Computed values

LaYTl2S4 (P2/m) by DSH => calculated minimum direct energy gap 2.887 eV
In2SnTeO8 (Cmmm) by r2SCANh => calculated minimum direct energy gap 2.382 eV
AgHg2BSe4 (I-4), (001) biaxial strain, ε = -0.8% by LC-ωPBE => calculated minimum direct energy gap 5.083 eV
ordered Al2Se1.5S1.5 (Cm), -0.5% [001] uniaxial strain by EV93 => calculated minimum direct energy gap 1.974 eV
Ga3PO7 (R3m) by HSE => calculated minimum direct energy gap 5.433 eV
Mg2CdZnO4 (R3m), +1% uniaxial strain along [0001] by LDA (VWN) => calculated minimum direct energy gap 1.423 eV
Au3CuCl4 (I-42m), in the unit cell of Ag3CuCl4 by SOGGA11-X => calculated minimum direct energy gap 2.864 eV
Cu2TlAlSeS3 (P1) by HSE => calculated minimum direct energy gap 1.177 eV
CoNbO3 (R-3) by GGA-PBEsol => calculated minimum direct energy gap 0.396 eV
NaBC (P-6m2) by HSE => calculated minimum direct energy gap 1.807 eV
ordered Sc0.5In0.5N (P3m1) by HSE => calculated minimum direct energy gap 2.438 eV
ScGaTe3 (Cmc2_1) by HSE06+D3(BJ) => calculated minimum direct energy gap 0.823 eV
AlB2N3 (Imm2), at 5 GPa by SG4 => calculated minimum direct energy gap 3.025 eV
KRbMg2P2 (P4mm) by GGA-PBEsol => calculated minimum direct energy gap 1.677 eV
BaSrAsI (R3m), (11-20) biaxial strain, ε = -0.8% by DD-RSH-CAM => calculated minimum direct energy gap 2.533 eV
ordered ZnS0.5Te0.5 (R3m), [0001]–[1-100] shear strain: +3.6% by DD-r2SCANH => calculated minimum direct energy gap 1.551 eV